YInGaAlN₄ [Pm, no. 6] / optPBE-vdW / formation energy: -0.85 eV/atom
Hf₂Zr₂C [P3̄m1, no. 164] / SevenNet-l3i5 (machine-learned potential) / lowest optical phonon at the zone centre (negative if imaginary): 51.66 cm⁻¹
V2W3C5 [Amm2] / PBEsol / formation energy: -0.19 eV/atom
Ni₃PdSi₈ [Pm3̄m, no. 221] / r2SCAN / formation energy: -0.28 eV/atom
ZnCd₂O₃ [Cmc2₁, no. 36] / HSE06 / formation energy: -1.20 eV/atom
Ca2LaSi6 [P6/mmm] / PBEsol (remark: doubtful) / density of states within about 0.2 eV of the Fermi level: 0.549 states/eV per atom
MgYIn₂O [P4/mmm, no. 123] / HSE06 (remark: doubtful: the cell and its end members may not have kept one structure) / energy of mixing from MgY3O and MgIn3O in the Pm-3m structure: -305.3 meV/atom
Al₄NP₃ [P4̄m2, no. 115] / evGW@r²SCAN / calculated smallest direct gap: 2.287 eV